Calculated properties

* dissociative electron capture by gaseous PHBr2 to give PHBr⁻ and atomic bromine: r2SCAN-D4//ωB97X-D3(BJ) (remark: not checked against measurements) thermochemical threshold energy at 0 K 1.25 eV